Relaxed structures from a DFT study of these cases:
- the reaction AlCl3* + THF(g) → AlCl3(THF)* at a top Al atom (originally bonded to 3 O) on bare α-Al2O3(0001)
- the reaction AlCl3(THF)* + 3 H* (on O) → Al vacancy holding 3 H + AlCl3(THF)(g) at a top Al atom (originally bonded to 3 O) on bare α-Al2O3(0001)
- the reaction Al* + 3 HCl(g) + THF(g) → Al vacancy holding 3 H + AlCl3(THF)(g) at a top Al atom (originally bonded to 3 O) on bare α-Al2O3(0001)
- the etch reaction 1/2 Al2O3(s) + 3 HCl(g) + THF(g) → AlCl3(THF)(g) + 1.5 H2O(g) of bulk Al2O3 (R-3c)
- a top Al atom (originally bonded to 3 O) carrying 3 Cl (the surface has 3 H on its O atoms) on bare α-Al2O3(0001)
- a top Al atom (originally bonded to 3 O) carrying 3 Cl and 1 THF (the surface has 3 H on its O atoms) on bare α-Al2O3(0001)

They can include metastable forms and reference structures, such as a clean host or a free molecule. Learned potentials proposed many of the starting structures, and made any amorphous part.

A molecule (AlC4Cl3H8O), relaxed in r2SCAN+rVV10:
17
AlC4Cl3H8O
Al -2.36 -0.153 0.442
Cl -2.955 -2.158 0.196
Cl -3.39 1.303 -0.678
Cl -1.914 0.412 2.436
O -0.649 -0.136 -0.329
C 0.311 -1.211 -0.006
C 1.658 -0.599 -0.318
C 1.451 0.865 0.066
C 0.064 1.152 -0.466
H 0.193 -1.445 1.053
H 0.032 -2.068 -0.613
H 1.885 -0.691 -1.382
H 2.455 -1.079 0.248
H 2.194 1.532 -0.368
H 1.467 0.981 1.151
H -0.494 1.897 0.097
H 0.05 1.397 -1.528
